Simulation summary

According to LDA, In2AlGaB2N6 (P1) has a hole effective mass mh* harmonically averaged over directions of 1.579 m0.

According to LDA, rhombohedral BiSc3Te6 (No. 160) has a hole effective mass mh* harmonically averaged over directions of 0.586 m0.

According to r2SCAN, monoclinic Ca2Si3O8 (No. 12) (remark: doubtful) has a hole effective mass mh* harmonically averaged over directions of 2.394 m0.

At the r2SCAN level, hexagonal CsAgS (No. 187) shows a hole effective mass mh* harmonically averaged over directions of 0.411 m0.

According to r2SCAN, monoclinic Y3Ag4InSe8 (No. 12) has a hole effective mass mh* harmonically averaged over directions of 0.467 m0.

According to r2SCAN, monoclinic ordered ZnTe0.25S0.75 (No. 6) has a hole effective mass mh* harmonically averaged over directions of 0.359 m0.

According to HSE03, KRb3Cl4F4 (Amm2) (remark: doubtful) has a hole effective mass mh* harmonically averaged over directions of 3.651 m0.

At the PBEsol level, Cd5HgSSe5 (R3) shows a hole effective mass mh* harmonically averaged over directions of 0.122 m0, a polycrystalline shear modulus in the Voigt-Reuss-Hill approximation of 15.08 GPa, a Hill-averaged Young's modulus of 41.30 GPa, a single-crystal elastic constant C11 of 73.88 GPa and a single-crystal elastic constant C12 of 45.26 GPa.

At the rVV10 level, monoclinic In2TiCl6 (No. 12) (remark: doubtful) shows a hole effective mass mh* harmonically averaged over directions of 0.787 m0.

At the PBEsol level, rhombohedral Ga4AlPAs4 (No. 160) shows a hole effective mass mh* harmonically averaged over directions of 0.128 m0, a polycrystalline shear modulus in the Voigt-Reuss-Hill approximation of 44.00 GPa, a Hill-averaged Young's modulus of 109.8 GPa, a single-crystal elastic constant C11 of 139.0 GPa and a single-crystal elastic constant C12 of 43.47 GPa.

According to LDA, In2Al2GaP4As (Imm2) has a hole effective mass mh* harmonically averaged over directions of 0.332 m0.

According to LDA, rhombohedral PbMgSe2 (No. 160) has a hole effective mass mh* harmonically averaged over directions of 0.773 m0.

According to HSE06, tetragonal Ba2HfS2Se2 (No. 139) (remark: doubtful) has a hole effective mass mh* harmonically averaged over directions of 0.604 m0.

At the PBEsol level, monoclinic ScYO4 (No. 8) shows a hole effective mass mh* harmonically averaged over directions of 1.827 m0, a polycrystalline shear modulus in the Voigt-Reuss-Hill approximation of 73.30 GPa, a Hill-averaged Young's modulus of 192.3 GPa, a Hill-averaged Poisson ratio of 0.312 and a polycrystalline longitudinal sound velocity of 7.513 km/s.

At the PBEsol level, orthorhombic Sr2PtO4 (No. 65) shows a hole effective mass mh* harmonically averaged over directions of 1.408 m0, a polycrystalline shear modulus in the Voigt-Reuss-Hill approximation of 44.18 GPa, a Hill-averaged Young's modulus of 115.2 GPa, a Hill-averaged Poisson ratio of 0.304 and a polycrystalline longitudinal sound velocity of 5.013 km/s.

At the TASK level, orthorhombic Y2S2Se (No. 71) shows a hole effective mass mh* harmonically averaged over directions of 0.788 m0.

At the mBJ level, orthorhombic aluminium arsenate (No. 65) shows a hole effective mass mh* harmonically averaged over directions of 1.528 m0.

At the r2SCAN+rVV10 level, trigonal Hf2PtSSe5 (No. 156) shows a hole effective mass mh* harmonically averaged over directions of 0.956 m0.

At the PBEsol+D3 level, tetragonal Cs2SnCl5I (No. 107) shows a hole effective mass mh* harmonically averaged over directions of 0.984 m0.

According to PBEsol, orthorhombic InGaBP3 (No. 44) (remark: doubtful: the gap is so narrow that the bands may be inverted) has a hole effective mass mh* harmonically averaged over directions of 0.206 m0.

At the BEEF-vdW level, monoclinic HfTh2O3I6 (No. 8) shows a hole effective mass mh* harmonically averaged over directions of 0.513 m0, a polycrystalline shear modulus in the Voigt-Reuss-Hill approximation of 11.32 GPa, a Hill-averaged Young's modulus of 30.26 GPa, a highest Gamma-point phonon wavenumber of the calculated cell of 461.3 cm^-1 and a Hill-averaged Poisson ratio of 0.337.

At the r2SCAN level, orthorhombic NaMgVO4 (No. 63) shows a hole effective mass mh* harmonically averaged over directions of 2.780 m0.

According to LDA, tetragonal PbCaF4 (No. 123) has a hole effective mass mh* harmonically averaged over directions of 2.228 m0.

At the PBEsol level, SrCaAsBr (R3m) shows a hole effective mass mh* harmonically averaged over directions of 0.544 m0, a polycrystalline shear modulus in the Voigt-Reuss-Hill approximation of 19.02 GPa, a Hill-averaged Young's modulus of 47.73 GPa, a single-crystal elastic constant C11 of 65.25 GPa and a single-crystal elastic constant C12 of 21.05 GPa.